transition-state theory with Eckart tunneling on PW6B95-D3(BJ)//ωB97X-D3(BJ) predicts that the gas-phase oxidative addition of SiH2Cl2 to PtCl2(CO)2 to form Pt(SiH2Cl)Cl3(CO)2 (remark: the same calculation in ωB97M-V missed its lab check on rates; part of the path wasn't followed, so the barrier may be higher; may be far slower at low pressure) has a log10(k∞/cm³ molecule⁻¹ s⁻¹) at 100 °C of -41.1, a log10(k∞/cm³ molecule⁻¹ s⁻¹) at 200 °C of -35.6, a log10(k∞/cm³ molecule⁻¹ s⁻¹) at 300 °C of -32.0 and a log10(k∞/cm³ molecule⁻¹ s⁻¹) at 400 °C of -29.4.

transition-state theory with Eckart tunneling on CCSD(T)//ωB97X-D3(BJ) predicts that the gas-phase protolysis RhCl3 + N2H4 → Rh(NH2NH)Cl2 + HCl (remark: the same calculation in ωB97M-V missed its lab check on rates; in ωB97M-V at 300 °C it's limited by collisions, so only an upper bound; a ground state's spin is unsure; overstated, as the saddle lies below the reactants; its basis overbinds saddles with such heavy atoms, so the barrier is probably too low) has a log10(k∞/cm³ molecule⁻¹ s⁻¹) at 100 °C of -9.4, a log10(k∞/cm³ molecule⁻¹ s⁻¹) at 200 °C of -9.3, a log10(k∞/cm³ molecule⁻¹ s⁻¹) at 300 °C of -9.3 and a log10(k∞/cm³ molecule⁻¹ s⁻¹) at 400 °C of -9.2.

transition-state theory with Eckart tunneling on r²SCAN-D4//ωB97X-D3(BJ) gives the gas-phase oxidative addition of CH3OH to RhCl(CO)2 to form RhH(CH3O)Cl(CO)2 (remark: the same calculation in ωB97M-V missed its lab check on rates; may be far slower at low pressure) a log10(k∞/cm³ molecule⁻¹ s⁻¹) at 100 °C of -20.9, a log10(k∞/cm³ molecule⁻¹ s⁻¹) at 200 °C of -19.6, a log10(k∞/cm³ molecule⁻¹ s⁻¹) at 300 °C of -18.7 and a log10(k∞/cm³ molecule⁻¹ s⁻¹) at 400 °C of -18.0.

transition-state theory with Eckart tunneling on ωB97M-V//ωB97X-D3(BJ) gives the formation of RhCl2 and SiH3Cl from RhCl3 and SiH3 via gas-phase abstraction (remark: not checked against measurements; in ωB97M-V at 300 °C it's limited by collisions, so only an upper bound; a ground state's spin is unsure; needs a change of spin, so may be far slower; overstated, as the saddle lies below the reactants) a common logarithm of the second-order rate constant k∞ in cm³/(molecule·s) at 100 °C via the doublet pathway of -9.4, a common logarithm of the second-order rate constant k∞ in cm³/(molecule·s) at 200 °C via the doublet pathway of -9.3, a common logarithm of the second-order rate constant k∞ in cm³/(molecule·s) at 300 °C via the doublet pathway of -9.3 and a common logarithm of the second-order rate constant k∞ in cm³/(molecule·s) at 400 °C via the doublet pathway of -9.2.

transition-state theory with Eckart tunneling on PBE0-D3(BJ)//ωB97X-D3(BJ) gives the gas-phase ligand-exchange reaction TiF4 + SiH2Cl2 → TiClF3 + SiH2ClF (remark: not checked against measurements) a log10(k∞/cm³ molecule⁻¹ s⁻¹) at 100 °C of -23.5, a log10(k∞/cm³ molecule⁻¹ s⁻¹) at 200 °C of -21.6, a log10(k∞/cm³ molecule⁻¹ s⁻¹) at 300 °C of -20.2 and a log10(k∞/cm³ molecule⁻¹ s⁻¹) at 400 °C of -19.3.

transition-state theory with Eckart tunneling on ωB97M-V//ωB97X-D3(BJ) gives the gas-phase reaction Ru(TMM)(CO)2 + N2H4 → Ru(NH2)2(TMM)(CO)2 (tmm: trimethylenemethane) (remark: this method missed its lab check on rates; spin-contaminated; needs a change of spin, so may be far slower; may be far slower at low pressure; the pair may be trapped as a complex) a log₁₀ k∞ at 100 °C (singlet PES, k∞ in cm³ molec⁻¹ s⁻¹) of -40.8, a log₁₀ k∞ at 200 °C (singlet PES, k∞ in cm³ molec⁻¹ s⁻¹) of -35.2, a log₁₀ k∞ at 300 °C (singlet PES, k∞ in cm³ molec⁻¹ s⁻¹) of -31.5 and a log₁₀ k∞ at 400 °C (singlet PES, k∞ in cm³ molec⁻¹ s⁻¹) of -28.8.

transition-state theory with Eckart tunneling on r²SCAN-D4//ωB97X-D3(BJ) predicts that the gas-phase ligand exchange TaI5 + AlH3 → TaHI4 + AlH2I (remark: not checked against measurements; in ωB97M-V at 300 °C it's limited by collisions, so only an upper bound; overstated, as the saddle lies below the reactants) has a log10(k∞/cm³ molecule⁻¹ s⁻¹) at 100 °C of -9.4, a log10(k∞/cm³ molecule⁻¹ s⁻¹) at 200 °C of -9.3, a log10(k∞/cm³ molecule⁻¹ s⁻¹) at 300 °C of -9.3 and a log10(k∞/cm³ molecule⁻¹ s⁻¹) at 400 °C of -9.3.

transition-state theory with Eckart tunneling on r²SCAN-D4//ωB97X-D3(BJ) predicts that the gas-phase reaction Ru(C2H5)Cp(CO)2 + SiH(OSiH3)3 → Ru(Si(OSiH3)3)Cp(CO)2 + C2H6 (second reactant: a molecular model of a hydride; surface modeled: silica) (remark: not checked against measurements; part of the path wasn't followed, so the barrier may be higher; a far lower saddle may exist) has a log10(k∞/cm³ molecule⁻¹ s⁻¹) at 100 °C of -30.1, a log10(k∞/cm³ molecule⁻¹ s⁻¹) at 200 °C of -27.1, a log10(k∞/cm³ molecule⁻¹ s⁻¹) at 300 °C of -25.1 and a log10(k∞/cm³ molecule⁻¹ s⁻¹) at 400 °C of -23.6.

transition-state theory with Eckart tunneling on PW6B95-D3(BJ)//ωB97X-D3(BJ) predicts that BCl3 + SiF2 → BCl2SiClF2 (insertion, gas phase) (remark: the same calculation in ωB97M-V missed its lab check on rates; may be far slower at low pressure) has a log10(k∞/cm³ molecule⁻¹ s⁻¹) at 100 °C of -15.7, a log10(k∞/cm³ molecule⁻¹ s⁻¹) at 200 °C of -15.3, a log10(k∞/cm³ molecule⁻¹ s⁻¹) at 300 °C of -15.0 and a log10(k∞/cm³ molecule⁻¹ s⁻¹) at 400 °C of -14.8.

transition-state theory with Eckart tunneling on CCSD(T)//ωB97X-D3(BJ) gives the protonolysis reaction Zn(CH3)2(g) + N2H4(g) → Zn(NH2NH)(CH3)(g) + CH4(g) (remark: the same calculation in ωB97M-V missed its lab check on rates; its basis overbinds saddles with such heavy atoms, so the barrier is probably too low) a log10(k∞/cm³ molecule⁻¹ s⁻¹) at 100 °C of -26.3, a log10(k∞/cm³ molecule⁻¹ s⁻¹) at 200 °C of -23.7, a log10(k∞/cm³ molecule⁻¹ s⁻¹) at 300 °C of -21.9 and a log10(k∞/cm³ molecule⁻¹ s⁻¹) at 400 °C of -20.5.

transition-state theory with Eckart tunneling on CCSD(T)//ωB97X-D3(BJ) predicts that the gas-phase formation of Al(SiH3)(CH3)2 and HCl from Al(CH3)2Cl and SiH4 by silylation (remark: not checked against measurements) has a log10(k∞/cm³ molecule⁻¹ s⁻¹) at 100 °C of -37.9, a log10(k∞/cm³ molecule⁻¹ s⁻¹) at 200 °C of -32.5, a log10(k∞/cm³ molecule⁻¹ s⁻¹) at 300 °C of -29.0 and a log10(k∞/cm³ molecule⁻¹ s⁻¹) at 400 °C of -26.5.

transition-state theory with Eckart tunneling on PBE0-D3(BJ)//ωB97X-D3(BJ) predicts that the vapor-phase oxidative addition reaction between Ir(acac)(CO) and H2O yielding IrH(acac)(OH)(CO) (acac: acetylacetonate) (remark: the same calculation in ωB97M-V missed its lab check on rates; overstated, as the saddle lies below the reactants; may be far slower at low pressure) has a log10(k∞/cm³ molecule⁻¹ s⁻¹) at 100 °C of -9.3, a log10(k∞/cm³ molecule⁻¹ s⁻¹) at 200 °C of -9.3, a log10(k∞/cm³ molecule⁻¹ s⁻¹) at 300 °C of -9.5 and a log10(k∞/cm³ molecule⁻¹ s⁻¹) at 400 °C of -9.9.

transition-state theory with Eckart tunneling on ωB97M-V//ωB97X-D3(BJ) predicts that the gas-phase silylation Al(CH3CH(CH3)O)(CH3)2 + Si2H6 → Al(SiH3)(CH3)2 + SiH3OCH(CH3)2 (remark: not checked against measurements) has a log10(k∞/cm³ molecule⁻¹ s⁻¹) at 100 °C of -22.5, a log10(k∞/cm³ molecule⁻¹ s⁻¹) at 200 °C of -21.1, a log10(k∞/cm³ molecule⁻¹ s⁻¹) at 300 °C of -20.2 and a log10(k∞/cm³ molecule⁻¹ s⁻¹) at 400 °C of -19.5.

transition-state theory with Eckart tunneling on r²SCAN-D4//ωB97X-D3(BJ) (ωB97X-V for some structures) predicts that the gas-phase formation of Mo(SiHCl2)Cl4 and HCl from MoCl5 and SiH2Cl2 by silylation (remark: not checked against measurements) has a log10(k∞/cm³ molecule⁻¹ s⁻¹) at 100 °C of -26.8, a log10(k∞/cm³ molecule⁻¹ s⁻¹) at 200 °C of -24.3, a log10(k∞/cm³ molecule⁻¹ s⁻¹) at 300 °C of -22.6 and a log10(k∞/cm³ molecule⁻¹ s⁻¹) at 400 °C of -21.5.

transition-state theory with Eckart tunneling on ωB97M-V//ωB97X-D3(BJ) gives the gas-phase reaction SiCl(CH3)3 + Si(OH)(OSiH3)3 → Si(OH)(CH3)3 + SiCl(OSiH3)3 (second reactant: a molecular model of a lone silanol; surface modeled: silica) (remark: not checked against measurements; a lower saddle may exist) a log10(k∞/cm³ molecule⁻¹ s⁻¹) at 100 °C of -30.7, a log10(k∞/cm³ molecule⁻¹ s⁻¹) at 200 °C of -27.9, a log10(k∞/cm³ molecule⁻¹ s⁻¹) at 300 °C of -26.0 and a log10(k∞/cm³ molecule⁻¹ s⁻¹) at 400 °C of -24.6.

transition-state theory with Eckart tunneling on r²SCAN-D4//ωB97X-D3(BJ) gives the gas-phase reaction CoCp2 + SiH(NH2)3 → CoHCp + Si(NH2)3(cyclo[CHCHCHCHCH]) (second reactant: a molecular model of a hydride on nitride; surface modeled: silicon nitride) (remark: not checked against measurements; another of the model's groups binds in the highest saddle, which may lie too low; needs a change of spin, so may be far slower) a log₁₀ of the high-pressure limiting rate coefficient in cm³ molecule⁻¹ s⁻¹ for the quartet channel at 100 °C of -34.1, a log₁₀ of the high-pressure limiting rate coefficient in cm³ molecule⁻¹ s⁻¹ for the quartet channel at 200 °C of -30.2, a log₁₀ of the high-pressure limiting rate coefficient in cm³ molecule⁻¹ s⁻¹ for the quartet channel at 300 °C of -27.6 and a log₁₀ of the high-pressure limiting rate coefficient in cm³ molecule⁻¹ s⁻¹ for the quartet channel at 400 °C of -25.8.